Simulation summary

Q: What does DFT-HSE06 give for a thin film exposing the (001) face of YbPdZn (about 8 Å thick, with Y for the outermost Yb)?
A: The work function is 3.03 eV.